Calculated properties

a-SiO2 (4.1 OH/nm²), etch step (*O)2Si(OH)2 + H2O(g) → (*O)Si(OH)3 + *OH (H2O breaking the Si-O back bond, with a neighbouring group of the surface as the proton's relay; once the site has reacted with 1 H2O), initial d(Si-O) = 1.61, 1.63, 1.63, 1.63 Å at the reacting Si, 1.63 Å bond broken, cell area 1.45 nm² by r2SCAN+rVV10 (remark: one patch of a glass that a learned potential made; one site of one small amorphous model; the surface is metastable, as it has a lower form) -> lower bound for the imaginary wavenumber at the transition state 734 1/cm
a-Al2O3 (7.2 OH/nm²), reaction C3H9Si* + H2O → C3H10OSi + H* at a full inhibitor layer of (dimethylamino)trimethylsilane (bound by SiMe3(NMe2) + H* → SiC3H9* + C2H7N; 2.7 per nm²), in-plane cell area 1.11 nm² by r2SCAN+rVV10 (remark: one patch of a glass that a learned potential made; the slab has a lower form) -> lower limit on the imaginary-mode wavenumber at the TS 169 1/cm
amorphous Si2N2O terminated with 1.7 NH2, 3.4 OH and 3.4 NH groups per nm², etch step (*NH)2(*O)SiF + HF(g) + H2O(g) → (*NH)2SiF2 + *OH + H2O(g) (HF breaking the Si-O back bond, with H2O as the proton's relay), cleaving the 1.64 Å bond of the Si initially bound to F, O, N and N at 1.59, 1.64, 1.69 and 1.71 Å, respectively, 1.18 nm² slab cell by r2SCAN+rVV10 (remark: one patch of a glass that a learned potential made; one site of one small amorphous model; the surface is metastable, as it has a lower form) -> lower bound for the imaginary wavenumber at the transition state 221 1/cm
Si(100)-(2×1), with one H on each dimer atom, etch step (*Si)2(*SiH)SiH + HF(g) + H2O(g) → (*Si)2SiHF + *SiH2 + H2O(g) (HF breaking the Si-Si dimer bond, with H2O as the proton's relay), 1.18 nm² cell by r2SCAN+rVV10 -> lower bound on the imaginary-mode wavenumber of the transition state 249 1/cm
Ge(110), with one H on each top Ge atom, etch step (*Ge)(*GeH)2GeH + HF(g) + NH3(g) → (*Ge)(*GeH)2GeF + H2(g) + NH3(g) (HF replacing H, with NH3 as the proton's relay), 1.36 nm² cell by r2SCAN+rVV10 -> lower bound for the imaginary wavenumber at the transition state 626 1/cm
clean amorphous HfO2 surface, reaction HfCl4 → HfCl3* + Cl* (dissociative adsorption), A_cell = 1.19 nm² by r2SCAN+rVV10 (remark: one patch of a glass that a learned potential made; so low a frequency is only rough) -> imaginary wavenumber of the transition state (lower limit) 61 1/cm
bare GaN(10-10), etch step Br2(g) → Br (on 1 Ga) + Br (on 1 N) (Br2 breaking its Br-Br bond), 0.99 nm² cell by r2SCAN+rVV10 (remark: so low a frequency is only rough) -> lower bound for the imaginary wavenumber at the transition state 35 1/cm
bare Mo(110) slab, reaction C6H6N* + H2O → aniline + OH* at a full inhibitor layer of aniline (bound by aniline → C6H6N* + ½ H2; 2.6 per nm²), in-plane cell area 1.54 nm² by r2SCAN+rVV10 -> lower limit on the imaginary-mode wavenumber at the TS 142 1/cm, ZPE correction to the transition-state energy, relative to the separated reactants 0.08 eV